First-principles data

Task: estimate the SCAN+rVV10 result for NbGa5Se9 in P1, triclinic (large pair separation).
Answer: net spin magnetisation per cell 4 μB and largest local spin magnetic moment μ_spin 1.345 μB

Task: estimate the MS0 result for Mn substituting for Ge in beta-Ge3N4 in P63/m (1 in 18).
Answer: net spin magnetisation per cell 3 μB and largest local spin magnetic moment μ_spin 2.623 μB

Task: estimate the DFT-PBEsol result for a neutral Si vacancy defect in Co4ZnSi3 in R3, rhombohedral (supercell size: 32 atoms) (remark: doubtful).
Answer: net spin magnetisation per cell 1.114 μB

Task: estimate the DFT (LDA) result for a substitutional P impurity at the S site (site 2 of 2) in In5GaSe4S2 in P3m1, trigonal (substituted fraction x = 1/6) (remark: doubtful).
Answer: net spin magnetisation per cell 0.249 μB and largest local spin magnetic moment μ_spin 0.046 μB